Calculated properties

MACE-MPA-0 (machine-learned potential) run on rhombohedral Sr₃CaPtO₆ (space group R3̄c, #167) finished: Voigt–Reuss–Hill shear modulus = 51.04 GPa, polycrystalline Young's modulus (Hill) = 130.7 GPa, C11 = 154.2 GPa, C12 = 67.06 GPa, C13 = 58.93 GPa, C33 = 220.9 GPa